amorphous phase of In-Ga-Zn-O with 4:1:1 cation stoichiometry, In atom (neighbours O at 2.09, 2.09, 2.13, 2.15, 2.29 and 2.48 Å; nearest metal Zn at 2.98 Å; 3.23 Å from the defect) at interstitial H (charge +1; as a hydroxyl; nearest metals In at 2.7 Å, Zn at 2.7 Å, Zn at 2.8 Å, In at 2.8 Å and In at 2.9 Å) / LAK on r2SCAN geometries (remark: such values missed their lab check, which had only other elements; a learned potential made the glass) / quadrupole coupling C_Q of ¹¹⁵In -175 MHz / field-gradient asymmetry η 0.56